At the r²SCAN level, NiCuGa [P3m1] shows a volume of 12 Å³/atom.